First-principles data

Fe5Co (P-3m1); GGA-PBE; magnetic moment 1.54 μB per atom
Fe3Co3Zn2C2 (P4mm), biaxially strained by +2% in the (001) plane, cell otherwise fixed; GGA-PBEsol; magnetic moment 0.53 μB per atom
RbMnTe2 (I-4m2), +1% biaxial strain in the (100) plane; GGA-PBEsol; magnetic moment 1.00 μB per atom
Li4RuIrO6 (C2); HSE; magnetic moment 0.25 μB per atom